Computed values

Lu₂ScZrP₄ in #10 by GGA-PBEsol → elastic Debye temperature 418.2 K
LaCo₂PtAl₂ in #66 by PET-OMat-S (machine-learned potential) → elastic Debye temperature 365.8 K